First-principles data

## Ca1 Cl4 I2 [No. 74]
HSEsol, of the electrons alone, at long wavelengths results
optical refractive index: 1.803
birefringence magnitude: 0.605

## Co3Ni [Pm-3m]
r2SCAN meta-GGA results
site magnetic moment (max.): 2.00 μB
spontaneous magnetization: 1.71 T
Fermi-level spin polarization magnitude: 66 %
energy of the lowest non-ferromagnetic order relative to the ferromagnetic state: 172 meV per magnetic atom

## Cl4 Cu7 S3 [No. 119]
r2SCAN, for the best-conducting or the mean polarisation results
lowest plasmon energy ħω_p (highest-conductivity or averaged polarization): 1.87 eV

## As4 Ga2 Sn1 Zn1 [No. 121], (102) facet
r2SCAN meta-GGA results
ionization potential (IP): 5.09 eV

## Mg2 O8 W3 [No. 198]
r2SCAN meta-GGA results
κph,a (300 K, r2SCAN BTE): 8.35 W m-1 K-1
κph(300 K) parallel to b from the Peierls–Boltzmann equation at the r²SCAN level: 8.35 W m-1 K-1
lattice thermal conductivity along [001] at 300 K obtained by solving the BTE with r2SCAN force constants: 8.35 W m-1 K-1
κ-weighted median phonon MFP (r2SCAN, BTE, 300 K): 140.2 nm
average lattice thermal conductivity κL at 300 K without isotope scattering (Boltzmann transport equation, r2SCAN): 8.39 W m-1 K-1
4-phonon to total scattering rate ratio for heat-carrying modes (phonon BTE, r2SCAN, 300 K): 2.0 %

## C2 N1 Ta3 [No. 194], spin-orbit: if heavy
Ziman's formula (on r2SCAN's electron-phonon coupling, with PBEsol's spin-orbit correction) results
d ln ρe-ph/dT at T = 300 K (r2SCAN, SOC-corrected where applicable): 0.436 % per K

## Ag1 Al1 P2 S6 [No. 163], gap: HSE06
r2SCAN+rVV10 with the gap of HSE06, with independent particles results
largest principal refractive index in the long-wavelength limit: 2.63
Wemple–DiDomenico oscillator energy: 6.0 eV

## orthorhombic Y2TiO5 [Pnma]
r2SCAN meta-GGA results
modulus of elasticity in shear: 72 GPa
elastic modulus: 185 GPa

## Ga1 O6 Ta1 Ti1 [No. 102]
HSE06 hybrid DFT results
average volume per atom: 10.6 Å3/atom

## Mg2 N5 Ti1 V1 W1 [No. 186]
r2SCAN meta-GGA results
density: 7.01 g/cc
decomposition energy (negative if stable): 25 meV per atom
cohesion energy: 5.77 eV per atom
total DOS at the Fermi energy: 0.17 per eV per atom

## As4 O6 S6 [No. 166], (101̄7) facet
r2SCAN+rVV10 results
specific surface energy: 0.15 J/m^2

## Bi1 Mn1 O5 Sn1 [No. 55]
r2SCAN+U results
density: 7.43 g/cc
decomposition energy (negative if stable): 43 meV per atom

## Al1 As4 Ga1 Ge1 Mg1 [No. 82]
r2SCANh results
high-frequency dielectric constant: 9.34
min ω_opt(Γ): 85 cm^-1
ω_max(Γ) with LO–TO splitting: 364 cm^-1

## Ag3 Lu1 Te3 [No. 148]
r2SCAN+rVV10 results
magnetic moment per atom: 0.00 Bohr magnetons per atom

## Ga3 Pt12 Sb1 [No. 123]
r2SCAN meta-GGA results
density: 18.08 g/cc
decomposition energy (negative if stable): 23 meV per atom
cohesion energy: 5.35 eV per atom
total DOS at the Fermi energy: 0.44 per eV per atom

## Na2GdYSe4 [R-3m]
HSE06 hybrid DFT results
calculated E_gap: 2.71 eV